First-principles data

MgGeN2 (R-3m), ε_biax = +1.5% in the (0001) plane; PW91; electron effective mass: 0.40 m_e